Simulation summary

* VNi₃Se₄ [P4̄3m, no. 215], neutral Se vacancy defect (Va_Se), 32-atom simulation cell, with respect to the elemental phases: HSE06 (remark: doubtful: it includes the strain energy of another functional's geometry) defect formation enthalpy ΔH_f 2.42 eV
* Sc₄SbS₂ [P2₁/m, no. 11], neutral Sc vacancy defect (v_Sc) (4-fold site), 28-atom simulation cell, with respect to the elemental phases: PET-OMat-S (machine-learned potential) defect formation enthalpy ΔH_f 1.58 eV
* Sr₂GeTe₄ [Ama2, no. 40], neutral Ge vacancy defect (v_Ge), 28-atom simulation cell, with respect to the elemental phases: GGA-PBEsol defect formation enthalpy ΔH_f 1.73 eV
* Ba₃ZrTi₂O₉ [P3̄m1, no. 164], neutral Ba vacancy defect (v_Ba) (site 1 of 2), 30-atom simulation cell, with respect to the elemental phases: PET-OMat-S (machine-learned potential) defect formation enthalpy ΔH_f 8.07 eV
* NbW₅Mo₂ [C2/m, no. 12], neutral W vacancy defect (v_W) (next to 2 Mo, 1 Nb and 5 W), 24-atom simulation cell, with respect to the elemental phases: r2SCAN+SOC (remark: doubtful: it includes the strain energy of another functional's geometry) defect formation enthalpy ΔH_f 4.02 eV
* Ca5Ga3 [Fmmm], neutral Ga vacancy (site 2 of 3), 32-atom cell, Ga-rich: PET-OMAD-S (machine-learned potential) defect formation enthalpy ΔH_f 1.19 eV
* Ga7P4AsSb2 [Cm], neutral Ga vacancy (site 3 of 7), 28-atom cell, from the pure elements: GGA-PBEsol (remark: doubtful: it relaxed to a cell whose proportions differ from the given one's by over 8%) defect formation enthalpy ΔH_f 2.76 eV
* SnZnSe2 [Pmmn], neutral Zn vacancy, 32-atom cell, from the pure elements: HSE06 (remark: doubtful: it includes the strain energy of another functional's geometry) defect formation enthalpy ΔH_f 1.78 eV
* WCr3 [Fm-3m], neutral W-on-Cr antisite (next to 8 Cr), 32-atom cell, W-rich: r²SCAN (remark: doubtful: the cells may be in different spin or electronic states, so their differences needn't come from the stated change) defect formation enthalpy ΔH_f -2.41 eV
* Li2HfF6 [P-31m], neutral N interstitial, 27-atom cell, from the pure elements: HSE06 defect formation enthalpy ΔH_f 6.46 eV
* Sr₅InGa₅ [P6̄m2, no. 187], neutral He interstitial (Heᵢ), 33-atom simulation cell, with respect to the elemental phases: GGA-PBEsol defect formation enthalpy ΔH_f 1.23 eV
* Co₂AgCu₂Al₅ [Cm, no. 8], neutral Al vacancy defect (v_Al) (6-fold site), 30-atom simulation cell, with respect to the elemental phases: GGA-PBEsol defect formation enthalpy ΔH_f 2.66 eV
* CaCoGa4 [Pmma], neutral Ca vacancy, 24-atom cell, from the pure elements: GGA-PBEsol defect formation enthalpy ΔH_f 2.81 eV
* V₃Mo₃Sn₂ [R32, no. 155], neutral Mo vacancy defect (Va_Mo), 32-atom simulation cell, with respect to the elemental phases: r²SCAN defect formation enthalpy ΔH_f 2.59 eV
* LaAg5 [F-43m], neutral Ag-on-La antisite, 24-atom cell, La-rich: HSE06 (remark: doubtful: it includes the strain energy of another functional's geometry) defect formation enthalpy ΔH_f 2.40 eV
* Mg₁₄ZnSi [P6̄m2, no. 187], neutral Mg vacancy defect (v_Mg) (next to 10 Mg, 1 Si and 1 Zn), 32-atom simulation cell, with respect to the elemental phases: PET-OMat-S (machine-learned potential) defect formation enthalpy ΔH_f 0.68 eV
* In₃Ga₂Al₂P₇ [R3m, no. 160], neutral P vacancy defect (v_P) (site 5 of 7), 42-atom simulation cell, with respect to the elemental phases: r²SCAN defect formation enthalpy ΔH_f 3.34 eV
* HfFePd6 [P63/mmc], neutral Pd vacancy (site 1 of 2), 32-atom cell, from the pure elements: r²SCAN defect formation enthalpy ΔH_f 1.77 eV
* InCr₄CoSe₈ [F4̄3m, no. 216], neutral Cu interstitial (Cuᵢ), 28-atom simulation cell, with respect to the elemental phases: N12 (remark: doubtful: it includes the strain energy of another functional's geometry) defect formation enthalpy ΔH_f 0.80 eV
* Zr₂Co₂Al [P4/mbm, no. 127], neutral O interstitial (Oᵢ), 30-atom simulation cell, with respect to the elemental phases: HSE06 (remark: doubtful: it includes the strain energy of another functional's geometry) defect formation enthalpy ΔH_f -3.31 eV
* LaRhSiN [P4/nmm, no. 129], neutral Si on the Rh site (Si_Rh), 32-atom simulation cell, with respect to the elemental phases: MACE-MPA-0 (machine-learned potential) defect formation enthalpy ΔH_f 1.96 eV
* La₂Pt₃AgGe₄ [P4̄m2, no. 115], neutral Ge vacancy defect (v_Ge) (site 2 of 3), 30-atom simulation cell, with respect to the elemental phases: r²SCAN defect formation enthalpy ΔH_f 1.44 eV
* CaRhAl₁₁ [P1̄, no. 2], neutral Ca on the Al site (Ca_Al) (next to 10 Al), 26-atom simulation cell, with respect to the elemental phases: r²SCAN defect formation enthalpy ΔH_f 1.52 eV
* MgCdZnS3 [Cm], neutral S vacancy (next to 1 Cd, 2 Mg and 1 Zn), 36-atom cell, from the pure elements: r²SCAN defect formation enthalpy ΔH_f 3.92 eV